Formula	Symmetry	Method	Result
Ag2GaAlS4	I-4, tetragonal	HSE06	highest vibration at Γ, without the longitudinal shift, in HSE06 434 cm⁻¹; scattering efficiency of the strongest Raman line between 150 and 450 cm⁻¹ in HSE06 689.8 10⁻⁹ per cm and steradian; scattering efficiency of all the Raman lines between 150 and 450 cm⁻¹, longitudinal ones aside, in HSE06 1127.1 10⁻⁹ per cm and steradian; share of the strongest Raman line between 150 and 450 cm⁻¹ in the spectrum's area, in HSE06 52 %; strongest Raman line between 150 and 450 cm⁻¹ in HSE06 289 cm⁻¹
Gd2ZrO5	C2/c, monoclinic	HSE06	highest vibration at Γ, without the longitudinal shift, in HSE06 735 cm⁻¹; strength of the strongest infrared line in HSE06 1228 km/mol per formula unit; strength per volume of all the infrared lines in HSE06 73.07 km/mol per Å³; share of the strongest infrared line in the strength of all, in HSE06 15 %; frequency of the strongest infrared line in HSE06 416 cm⁻¹
Li4NCl	R-3m, rhombohedral	HSE06	highest vibration at Γ, without the longitudinal shift, in HSE06 633 cm⁻¹; scattering efficiency of the strongest Raman line above 50 cm⁻¹ in HSE06 155.2 10⁻⁹ per cm and steradian; scattering efficiency of all the Raman lines above 50 cm⁻¹, longitudinal ones aside, in HSE06 402.7 10⁻⁹ per cm and steradian; share of the strongest Raman line in the spectrum's area, in HSE06 39 %
aluminium monosulfide (AlS)	R3m, rhombohedral	HSE06+D3	highest vibration at Γ, without the longitudinal shift, in HSE06 520 cm⁻¹; scattering efficiency of the strongest Raman line above 50 cm⁻¹ in HSE06 1807.3 10⁻⁹ per cm and steradian; share of the strongest Raman line in the spectrum's area, in HSE06 78 %; scattering efficiency of all the Raman lines above 50 cm⁻¹, longitudinal ones aside, in HSE06 2322.8 10⁻⁹ per cm and steradian; frequency of the strongest Raman line in HSE06 219 cm⁻¹